Simulation summary

## NbMo2 in Cmcm, at 4 GPa
hybrid DFT (HSE06) results
cell volume per atom: 15.9 Å^3/atom

## AlIrMnTa in No. 216, +0.75% uniaxial deformation along [111]
MACE-MPA-0 (machine-learned potential) results
cell volume per atom: 14.3 Å^3/atom